First-principles data

optB88-vdW//rev-vdW-DF2 run on SiN(CH3)2 adsorbed on Si-terminated TiSi2(111) (Strukturbericht C54) (remark: the same calculation in rev-vdW-DF2 missed its lab check) finished: E_f (vs. CH4(g), NH3(g), SiH4(g), H2(g)) = 1.25 eV
r²SCAN+rVV10//rev-vdW-DF2 run on Al(CH3CH(CH2)CH3)I bound to the mixed Al–Sc termination of Al3Sc(111) (remark: the same calculation in rev-vdW-DF2 missed its lab check) finished: formation energy ΔEf with respect to solid aluminum and gaseous CH4, HI and H2 = 0.18 eV
r²SCAN+rVV10//rev-vdW-DF2 run on CH2CHCH2O_ads on rhodium (111) (remark: the same calculation in rev-vdW-DF2 missed its lab check; the slab's lower magnetic state isn't used) finished: ΔE_form with CH4, H2O and H2 gases as the energy reference = 2.73 eV
HISS run on interstitial O in amorphous Ga-Zn oxide (Ga:Zn = 1:2), at a site where it rests at charge 0 as a peroxide ion, with O bonded to Zn at 1.97 Å, Ga at 2.21 Å, Zn at 2.24 Å, and O bonded to Zn at 1.93 Å, Zn at 2.00 Å, Fermi level at the conduction band minimum, against ½O2 (remark: a learned potential made the glass; not checked against measurements, and a related check on crystals missed; a single hole may be bound too weakly; one site in one model) finished: E^f (q = -1) = -0.18 eV
optB88-vdW//rev-vdW-DF2 run on Ni(CH3CH(CH3)NC(CH2)NCH(CH3)CH3)(iPr-amd) adsorbed on Si-terminated NiSi2(111), iPr-amd: N,N'-diisopropylacetamidinate (remark: the same calculation in rev-vdW-DF2 missed its lab check) finished: formation energy ΔEf with respect to solid nickel and gaseous CH4, NH3 and H2 = 11.11 eV
HISS run on missing O atom near the interface of a GeO2 film on Ge(001), a-GeO2, 2.5 Å from interface 2, 2-Ge-bonded site, EF at Ge VBM, chemical potential from the O2 molecule (remark: one site in one model; not checked against measurements) finished: defect formation energy E_f for q = +2 = 5.24 eV, defect formation energy E_f for q = 0 = 3.99 eV, defect formation energy E_f for q = -1 = 5.43 eV
optB88-vdW//rev-vdW-DF2 run on Al(acac)(CH3) on the Pt(111) surface, acac: acetylacetonate (remark: the same calculation in rev-vdW-DF2 missed its lab check) finished: formation energy ΔEf with respect to solid aluminum and gaseous CH4, H2O and H2 = 1.24 eV
r²SCAN+rVV10//rev-vdW-DF2 run on CH3CH2C adsorbed on Si-terminated ZrSi2(021) (axes c < a < b) (remark: the same calculation in rev-vdW-DF2 missed its lab check) finished: formation energy ΔEf with respect to gaseous CH4 and H2 = 2.19 eV
optB88-vdW//rev-vdW-DF2 run on Ir(C2H4)2_ads on iridium (111) (remark: the same calculation in rev-vdW-DF2 missed its lab check) finished: formation energy (reference species: Ir(s), CH4(g), H2(g)) = 3.25 eV
rev-vdW-DF2 run on cyclo-CCCH(O)CCHCH adsorption structure on Mo(111) (remark: this method missed its lab check) finished: ΔE_form with H2O, CH4 and H2 gases as the energy reference = 6.19 eV
RPBE//rev-vdW-DF2 run on Al(N(CH3)2)Cp adsorbed on Al-terminated γ-TiAl(110) (remark: the same calculation in rev-vdW-DF2 missed its lab check) finished: formation energy ΔEf with respect to solid aluminum and gaseous CH4, NH3 and H2 = 7.71 eV
HSE06 run on H_i near the a-HfO2/a-InGaZn4O7 interface, amorphous InGaZn4O7 layer, 3.9 Å away from interface 2, bonded to 1 oxygen when the charge is +1 and to 2 zinc when it is -1, Fermi level at the top of the valence band of amorphous InGaZn4O7, with respect to H2 molecules (remark: one site in one model; not checked against measurements) finished: defect formation energy E_f for q = +1 = -3.25 eV, defect formation energy E_f for q = -1 = 3.84 eV
r2SCAN run on substitutional Cl at the O site in a-InGaZnO with In:Ga:Zn = 4:2:3, for EF at the conduction band minimum and ½Cl2 and ½O2 reservoirs, at the oxygen site formerly bound to gallium at 1.89 and 1.92 Å and indium at 2.29 and 2.30 Å (remark: a learned potential made the glass; not checked against measurements; one site in one model) finished: E^f (q = +1) = 2.08 eV
HSE06 run on substitutional F at the O site in a-InGaZnO with In:Ga:Zn = 1:1:4, site mean, EF set to the CBM, μ values = ½E(F2) and ½E(O2) (remark: a learned potential made the glass; not checked against measurements) finished: E^f (q = +1) = -0.78 eV
HSE06 (relaxed in HSE06) run on molecular O2 trapped interstitially in an amorphous In/Ga/Zn oxide, In:Ga:Zn = 5:1:3, at a site beside a void where it rests at charge 0 as a triplet O2 molecule, with O bonded to Zn at 2.47 Å, In at 2.64 Å, and O bonded to Zn at 2.40 Å, Fermi level at the conduction band minimum, against O2 gas (remark: a learned potential made the glass; not checked against measurements, and a related check on crystals missed; without dispersion; one site in one model; includes a lasting rearrangement of the glass) finished: E^f (q = -1) = 0.80 eV
optB88-vdW//rev-vdW-DF2 run on CH3CH(CH2)CH3/IrAl(110) with mixed Al/Ir termination (remark: the same calculation in rev-vdW-DF2 missed its lab check) finished: formation energy ΔEf with respect to gaseous CH4 and H2 = 2.08 eV
HISS run on one added water molecule (whole or as two hydroxyls) in amorphous In-Ga-Zn oxide (In:Ga:Zn = 2:1:1), at a site beside a void where it rests at charge 0 as two hydroxyls, with O bonded to Zn at 1.97 Å, Zn at 2.04 Å, Ga at 2.08 Å, and O bonded to Zn at 2.01 Å, In at 2.23 Å, In at 2.35 Å, Fermi level at the conduction band minimum, against water vapour (remark: a learned potential made the glass; not checked against measurements, and a related check on crystals missed; without dispersion; one site in one model; includes a lasting rearrangement of the glass) finished: E^f (q = 0) = -0.86 eV
DD-PBE0 run on oxygen vacancy (V_O) in amorphous indium gallium zinc oxide with In:Ga:Zn = 1:1:2, averaged over sites, Fermi level at EC, chemical potential from ½O2 (remark: a learned potential made the glass; not checked against measurements) finished: E^f (q = +2) = 4.51 eV
HSE06 run on substitutional N at the O site in a-InGaZnO with In:Ga:Zn = 10:1:1, O site with O–In bonds of 2.07, 2.10 and 2.16 Å before defect formation, εF at the CBM, μ = ½E(N2) and ½E(O2) (remark: a learned potential made the glass; not checked against measurements, and a related check on crystals missed; a single hole may be bound too weakly; one site in one model) finished: E^f (q = 0) = 4.47 eV
optB88-vdW//rev-vdW-DF2 run on SiClI/NiSi(111) with mixed Ni/Si termination (remark: the same calculation in rev-vdW-DF2 missed its lab check; the surface itself rearranges; a bond is so stretched that an adsorbate may be little more than its pieces; some starts fell apart, so it may be short-lived) finished: E_f (vs. HCl(g), SiH4(g), HI(g), H2(g)) = -2.71 eV
optB88-vdW//rev-vdW-DF2 run on CCCHCHCHO_ads on copper (111) (remark: the same calculation in rev-vdW-DF2 missed its lab check) finished: ΔE_form with CH4, H2O and H2 gases as the energy reference = 7.78 eV
optB88-vdW//rev-vdW-DF2 run on Mo(cyclo[CCHCHCHCHCH]) adsorbed on Si-terminated hexagonal MoSi2(10-11) (remark: the same calculation in rev-vdW-DF2 missed its lab check) finished: formation energy (reference species: Mo(s), CH4(g), H2(g)) = 5.80 eV
r²SCAN+rVV10//rev-vdW-DF2 run on CHCCHC_ads on cobalt (0001) (remark: the same calculation in rev-vdW-DF2 missed its lab check) finished: formation energy ΔEf with respect to gaseous CH4 and H2 = 5.53 eV
DD-PBE0 run on amorphous indium zinc oxide (5:1 In:Zn) with one O replaced by F, site mean, EF set to the CBM, μ values = ½E(F2) and ½E(O2) (remark: a learned potential made the glass; not checked against measurements; some sites trap no further electrons) finished: E^f (q = +1) = -1.40 eV
DD-PBE0 run on Cl on O's site in amorphous Ga-Zn oxide (Ga:Zn = 1:1), at an O site originally bonded to Ga at 1.84 Å, Ga at 1.89 Å, Zn at 1.91 Å, Fermi level at the conduction band minimum, against ½Cl2 and ½O2 (remark: a learned potential made the glass; not checked against measurements; one site in one model) finished: E^f (q = +1) = 3.04 eV
r²SCAN+rVV10//rev-vdW-DF2 run on SiI on Ni-terminated δ-Ni2Si(100), indexed with b < a < c (remark: the same calculation in rev-vdW-DF2 missed its lab check; a bond is so stretched that an adsorbate may be little more than its pieces) finished: ΔE_form with SiH4, HI and H2 gases as the energy reference = -2.23 eV
rev-vdW-DF2 run on SiC adsorbed on Al-terminated θ-CuAl2(001) (remark: this method missed its lab check) finished: ΔE_form with CH4, SiH4 and H2 gases as the energy reference = 1.91 eV
r2SCAN run on Ru in P63/mmc, point defect V_Ru, supercell size increased to 250 sites (remark: this method missed its lab check on diffusion in compounds, but not in pure metals) finished: defect formation energy = 2.75 eV
DD-PBE0 run on amorphous indium gallium oxide (3:1 In:Ga) with one O replaced by N, O site with O–In bonds of 2.14, 2.19 and 2.28 Å before defect formation, εF at the CBM, μ = ½E(N2) and ½E(O2) (remark: a learned potential made the glass; not checked against measurements, and a related check on crystals missed; one site in one model) finished: E^f (q = +1) = 5.10 eV, E^f (q = -1) = 3.90 eV
optB88-vdW//rev-vdW-DF2 run on cyclic fragment cyclo[C(CH2CH3)(SiCl2)CHCHCHCH] on the Si-terminated IrSi(011) slab (cell axes b < a < c) (remark: the same calculation in rev-vdW-DF2 missed its lab check) finished: E_f (vs. CH4(g), SiH4(g), HCl(g), H2(g)) = 2.49 eV
RPBE//rev-vdW-DF2 run on CH3NC/CoAl(110) with mixed Al/Co termination (remark: the same calculation in rev-vdW-DF2 missed its lab check) finished: ΔE_form with CH4, NH3 and H2 gases as the energy reference = 2.86 eV
r2SCAN run on interstitial H near the Si3N4/Si(001) interface, 1.3 Å into the amorphous Si3N4 from interface 2, bonded to 1 N at charge +1, bonded to 1 Si at charge -1, Fermi level at the VBM of Si, against H2 molecules (remark: one site in one model; its depth differs with its charge; not checked against measurements) finished: defect formation energy E_f for q = -1 = 1.22 eV